Computed values

Formula; Space group; System; Method; Atomic volume [A^3/atom]
V₂RhPt; P4/mmm; -; r²SCAN; 13.7
Si6GeSn5; P3m1; -; GGA-PBEsol; 25.9
CaInAlS₄; Cmcm; -; GGA-PBEsol; 23.7
SiGe; Imm2; -2.4% biaxial strain in the (001) plane; GFN1-xTB (tight binding); 23.7